Compound  Symmetry  System  Functional  Result
Sc2HfZr3Al6  C2  -  DFT-r2SCAN  density ρ 5.093 g/cm^3; avg. NN distance rNN 2.966 Å; a 9.370 Å; unit cell dimension b 12.85 Å; c-axis lattice parameter 8.572 Å; angle β between the conventional lattice vectors a and c 117.2 degrees
zinc metagermanate ilmenite  -  shear strain of +2.25% between the [0001] and [1-100] directions  AK13  conduction-band effective mass 0.30 m_e